Computed values

According to r2SCAN, B3P2As [I-4m2] (+1% uniaxial strain along [100], other dimensions held) has a mean distance to the nearest neighbour of 1.991 Å, a shortest distance from As to its first shell of neighbours of 2.046 Å and a longest distance from As to its first shell of neighbours of 2.054 Å. According to LDA, molybdic oxide [Pna2_1] (strained +1.5% in shear between [001] and [010]) has a mean distance to the nearest neighbour of 1.770 Å, a shortest distance from Mo to its first shell of neighbours of 1.743 Å and a longest distance from Mo to its first shell of neighbours of 2.141 Å. At the PBEsol level, Zr4O7Te [Pmm2] ([010] axis strained by +2.4%, remaining dimensions unchanged) shows a mean distance to the nearest neighbour of 2.116 Å, a shortest distance from O to its first shell of neighbours of 1.979 Å and a longest distance from O to its first shell of neighbours of 2.241 Å. At the LDA level, a 2D slab of HfZrAs2I2 shows a mean distance to the nearest neighbour of 2.763 Å, a height between the outermost atoms of 7.606 Å, a lattice constant a of 4.151 Å and a mean distance from the As site to its 4 nearest neighbours of 2.645 Å. At the PBE level, HfNb3Si4 [Pm] ([100] axis strained by +2.4%, remaining dimensions unchanged) shows a mean distance to the nearest neighbour of 2.552 Å, a shortest distance from Hf to its first shell of neighbours of 2.688 Å and a longest distance from Hf to its first shell of neighbours of 2.877 Å. At the PBEsol level, CrFeCo4Ge2 [R-3m] ((0001) plane strained biaxially by +2%, remaining dimensions unchanged) shows a mean distance to the nearest neighbour of 2.438 Å, a shortest distance from Ge to its first shell of neighbours of 2.438 Å and a longest distance from Ge to its first shell of neighbours of 2.897 Å. According to PBE, a sheet of MgZnAsCl (+1% biaxial strain in its plane) has a mean distance to the nearest neighbour of 2.521 Å, a height between the outermost atoms of 3.554 Å, a shortest distance from Mg to its first shell of neighbours of 2.647 Å and a longest distance from Mg to its first shell of neighbours of 3.284 Å. At the PBEsol level, Pb3ZrTi2O9 [P4mm] ((001) plane strained biaxially by +2%, remaining dimensions unchanged) shows a mean distance to the nearest neighbour of 2.056 Å, a shortest distance from Ti to its first shell of neighbours of 1.763 Å and a longest distance from Ti to its first shell of neighbours of 2.033 Å. According to PBEsol, pyrite-type osmium diselenide ((001) plane strained biaxially by -3.6%, remaining dimensions unchanged) has a mean distance to the nearest neighbour of 2.399 Å, a shortest distance from Os to its first shell of neighbours of 2.399 Å and a longest distance from Os to its first shell of neighbours of 2.431 Å. At the PBEsol level, NbTi [Cmmm] (at the lattice parameters of NbMn) shows a mean distance to the nearest neighbour of 2.551 Å and a mean distance from the Ti site to its 14 nearest neighbours of 2.810 Å. At the PBEsol level, a 2D slab of SnZrS4 shows a mean distance to the nearest neighbour of 2.547 Å, a height between the outermost atoms of 2.932 Å, a lattice constant a of 3.628 Å, a lattice constant b of 6.378 Å and a mean distance from the Sn site to its 6 nearest neighbours of 2.572 Å. According to PBE+D3(BJ), GaAsS2Se2 [Pm] (at the lattice parameters of GaVS2Se2) has a mean distance to the nearest neighbour of 2.452 Å and a mean distance from the As site to its 6 nearest neighbours of 2.501 Å. According to LDA, rock-salt niobium mononitride (at the lattice parameters of ZrN) has a mean distance to the nearest neighbour of 2.265 Å and a mean distance from the Nb site to its 6 nearest neighbours of 2.265 Å. According to PBE, AlBN2 [P3m1] (-3.6% biaxial strain in the (0001) plane, other dimensions held) has a mean distance to the nearest neighbour of 1.620 Å, a shortest distance from N to its first shell of neighbours of 1.512 Å and a longest distance from N to its first shell of neighbours of 1.877 Å. According to PBE, a 2D slab of ScSbSeTe2 has a mean distance to the nearest neighbour of 2.902 Å, a height between the outermost atoms of 6.884 Å, a lattice constant a of 4.132 Å and a mean distance from the Sc site to its 6 nearest neighbours of 2.872 Å. At the PBE level, Sr2ZrSnO6 [I4/m] (at the lattice parameters of Sr2TiSnO6) shows a mean distance to the nearest neighbour of 2.133 Å and a mean distance from the Zr site to its 6 nearest neighbours of 2.052 Å.